Simulation summary

- Ag2CdGeTe3Se (space group Cm): PBE0 enthalpy of mixing ΔH_mix from the I-42m end members Ag2CdGeTe4 and Ag2CdGeSe4 6.805 meV/atom